{"formula": "isolated Sb atom adsorbed on a bare, distorted cubic TaN(100) slab", "xc": "rev-vdW-DF2", "remark": "a soft, vacancy-free slab, unlike the real crystal", "distance to the nearest N atom (at its lowest site) [Å]": 2.27, "height above the clean surface's outermost atom (at its lowest site) [Å]": 1.75, "Bader charge (at its lowest site) [e]": -0.19, "magnitude of its Hirshfeld spin moment (at its lowest site) [μB]": 0.00}